Computed values

We ran DFT (LDA) on La3YIn4O12 in Pm (remark: doubtful: it includes the strain energy of another functional's geometry) and found that its ΔE_mix vs. Pnma LaInO₃ and Pnma YInO₃ is 6.179 meV atom⁻¹.